First-principles data

Q: What does HSE06 give for a Ge atom (bonded to 1 H at 1.52 Å and 3 Ge at 2.43 to 2.46 Å; 0.9 Å into the Ge from the interface) in a stack of GeO2 on Ge(111) (remark: one small model of the interface)?
A: The germanium partial atomic charge (IAO scheme, ground state) is 0.11 e.